Relaxed structures from a DFT study of the reaction O-H* + Ge(OMe)4 → O-Ge(OMe)3* + MeOH (first ligand exchange) on hydroxylated α-Al2O3(0001), with 15.3 bridging OH per nm²

They can include metastable forms, forms that only their symmetry keeps from distorting, and reference structures, such as a clean host or a free molecule. Many lattices were held, and may come from another functional. Learned potentials proposed many of the starting structures, and made any amorphous part.

A slab (49 Al, 3 C, 1 Ge, 29 H and 87 O atoms), relaxed in r2SCAN+rVV10 with the first 35 atoms held:
169
Lattice="12.5758 0 0 -6.2879 10.891 0 0 0 25" pbc="T T F"
Al 0.001 0 6
Al 8.085 1.556 6
Al 3.594 3.112 6
Al -0.897 4.668 6
Al 7.187 6.224 6
Al 2.696 7.78 6
Al -1.796 9.335 6
O 11.002 0.59 6.137
O 1.299 1.069 6.137
O 3.871 1.453 6.137
O 6.511 2.146 6.137
O 9.383 2.625 6.137
O -0.621 3.009 6.137
O 2.019 3.702 6.137
O 4.892 4.181 6.137
O 7.464 4.565 6.137
O -2.472 5.258 6.137
O 0.401 5.737 6.137
O 2.972 6.121 6.137
O 5.612 6.814 6.137
O -4.091 7.293 6.137
O -1.519 7.677 6.137
O 1.121 8.369 6.137
O 3.994 8.848 6.137
O 6.565 9.233 6.137
O -3.37 9.925 6.137
O -0.498 10.404 6.137
O 2.074 10.788 6.137
Al 5.39 1.038 7.002
Al 0.899 2.594 7.002
Al 8.984 4.149 7.002
Al 4.492 5.705 7.002
Al 0.001 7.261 7.002
Al -4.49 8.817 7.002
Al 3.594 10.373 7.002
Al 2.696 0.518 7.28
Al 10.78 2.074 7.279
Al 6.29 3.631 7.277
Al 1.798 5.188 7.278
Al -2.695 6.743 7.277
Al 5.39 8.299 7.28
Al 0.9 9.854 7.278
O 4.277 0.068 8.279
O 6.788 0.56 8.277
O 9.599 0.932 8.277
O -0.215 1.624 8.281
O 2.296 2.12 8.285
O 5.109 2.488 8.276
O 7.87 3.177 8.278
O 10.382 3.67 8.276
O 0.618 4.042 8.282
O 3.375 4.73 8.279
O 5.886 5.223 8.276
O 8.698 5.599 8.274
O -1.114 6.29 8.276
O 1.399 6.78 8.277
O 4.204 7.151 8.278
O 6.972 7.847 8.275
O -3.091 8.339 8.274
O -0.282 8.711 8.275
O 2.479 9.402 8.276
O 4.992 9.895 8.276
O -4.773 10.269 8.277
Al 3.601 3.111 9.142
Al -0.898 4.668 9.141
Al 7.184 6.224 9.145
Al -1.793 9.334 9.147
Al 8.088 1.554 9.151
Al 2.695 7.78 9.153
Al -6.286 10.89 9.155
Al 5.394 1.036 9.607
Al 0.898 2.593 9.613
Al 8.975 4.15 9.604
Al 4.488 5.705 9.609
Al 0.003 7.264 9.603
Al -4.494 8.819 9.605
Al 3.592 10.37 9.608
O 5.802 6.71 10.446
O 8.363 0.124 10.46
O 11.185 0.476 10.467
O 1.11 0.961 10.465
O 3.865 1.673 10.453
O 6.694 2.037 10.465
O 9.196 2.521 10.462
O -0.619 3.232 10.47
O 2.195 3.603 10.503
O 4.688 4.068 10.466
O 7.46 4.791 10.456
O -2.292 5.145 10.456
O 0.203 5.627 10.454
O 2.966 6.315 10.471
O 8.308 7.187 10.451
O -1.514 7.901 10.457
O 1.314 8.254 10.455
O 3.806 8.737 10.453
O 6.564 9.459 10.457
O -3.181 9.81 10.46
O -0.677 10.297 10.462
Al 2.693 0.503 11.386
Al 10.776 2.066 11.383
Al 6.288 3.642 11.393
Al 1.765 5.195 11.392
Al -2.691 6.746 11.376
Al 5.393 8.297 11.394
Al 0.916 9.843 11.382
Al 12.55 0.005 11.729
Al 8.058 1.582 11.719
Al 3.586 3.099 11.697
Al -0.943 4.682 11.698
Al 7.187 6.252 11.707
Al 2.707 7.781 11.724
Al -1.808 9.356 11.712
O 6.01 5.156 12.53
O 6.952 0.433 12.612
O 9.601 1.107 12.569
O -0.419 1.54 12.625
O 2.436 1.983 12.575
H 0.349 2.138 12.614
O 5.118 2.654 12.567
O 7.645 3.102 12.623
O -2.047 3.55 12.607
O 0.58 4.271 12.641
O 8.719 5.764 12.553
O -1.316 6.213 12.613
H 4.511 6.42 12.571
O 1.545 6.667 12.561
H -0.57 6.84 12.607
O 4.244 7.355 12.592
O 6.79 7.772 12.603
O -2.933 8.223 12.599
H 7.538 8.393 12.623
O -0.271 8.879 12.57
O 2.286 9.304 12.618
O 5.121 9.772 12.588
H 3.052 9.906 12.65
O -4.767 10.424 12.559
O -2.219 10.87 12.62
H 4.813 0.605 12.653
H 8.381 3.736 12.668
O 3.19 4.593 12.708
H 7.381 0.143 13.422
H -1.617 3.264 13.418
H 0.528 4.796 13.446
H -2.531 7.93 13.422
H 5.408 9.4 13.426
H 9.758 1.394 13.469
H 2.748 1.761 13.458
H 5.363 2.873 13.469
H 6.07 4.975 13.474
H 8.861 6.026 13.462
H 1.746 6.517 13.496
H -0.132 9.198 13.463
H -4.576 10.639 13.472
Ge 3.236 4.515 14.43
H 0.699 2.486 14.713
O 4.932 4.532 14.956
H 3.871 7.274 15.014
O 2.307 5.868 15.112
O 2.64 3.054 15.224
H 2.288 7.872 15.532
C 1.259 2.896 15.559
C 2.987 7.036 15.612
H 0.809 3.844 15.872
C 5.226 4.252 16.327
H 1.21 2.197 16.397
H 6.312 4.186 16.413
H 4.777 3.307 16.643
H 3.256 6.89 16.662
H 4.869 5.056 16.981
